| crystal | symmetry | system | theory | median heat-carrier speed in the least thermally conductive direction [km s⁻¹] | median lifetime of the phonons responsible for heat conduction along the hardest heat-flow direction [ps] |
|---|---|---|---|---|---|
| Al4B6O15 | R3 | at 600 K | DFT (r2SCAN) | 3.4 | 7.1 |